HgPb₆Se₈Zn (P2/m) | PBE0@PBE | calculated smallest valence-to-conduction band gap at the same k-point: 1.891 eV
S₂Se₅Sn₈Te (Pm) | rev-vdW-DF2 | calculated smallest valence-to-conduction band gap at the same k-point: 0.696 eV
LiNa₃S₄Zn₂ (Imm2), uniaxial [100] strain of +0.8% | DFT (r2SCAN) | calculated smallest valence-to-conduction band gap at the same k-point: 2.153 eV
Cd₂GeO₆Si (R3) | rSCAN | calculated smallest valence-to-conduction band gap at the same k-point: 2.753 eV
Sc2GeSnO7 (Cm) | DFT (LDA) | calculated smallest valence-to-conduction band gap at the same k-point: 3.662 eV
marcasite FeS2 (Pnnm) | DFT (r2SCAN) | calculated smallest valence-to-conduction band gap at the same k-point: 1.712 eV
O₉Pb₃SnTi₂ (P4/mmm) | revPBE | calculated smallest valence-to-conduction band gap at the same k-point: 1.807 eV
CaVAsO6 (Cm) | DFT (PBEsol) | calculated smallest valence-to-conduction band gap at the same k-point: 2.291 eV
chalcostibite-type copper antimony diselenide | PBEsol0 | calculated smallest valence-to-conduction band gap at the same k-point: 1.964 eV
CaBaSn2O6 (P4/mmm) | DFT (r2SCAN) | calculated smallest valence-to-conduction band gap at the same k-point: 2.811 eV
N₂NaNb (R-3m) | DFT (r2SCAN) | calculated smallest valence-to-conduction band gap at the same k-point: 1.593 eV
SeTe₂Zn₃ (Cmc2₁) | PBE+D3 | calculated smallest valence-to-conduction band gap at the same k-point: 1.119 eV
cubic perovskite cesium calcium chloride (Pm-3m) | r²SCAN+rVV10 | calculated smallest valence-to-conduction band gap at the same k-point: 6.324 eV
CsCl-type potassium bromide | GW (G0W0 from PBE) | calculated smallest valence-to-conduction band gap at the same k-point: 6.558 eV; vs lab value: KBr (rock-salt, Fm-3m): band gap = 7.5 eV (approximate)
indium sesquioxide (In₂O₃) (P3₁21) | HSE06@PBE | calculated smallest valence-to-conduction band gap at the same k-point: 1.586 eV; vs lab value: In2O3 (cubic, Ia-3): band gap = 2.8 eV
Ba₂HfO₄ (I4/mmm), at 12 GPa | DFT (PBE) | calculated smallest valence-to-conduction band gap at the same k-point: 3.601 eV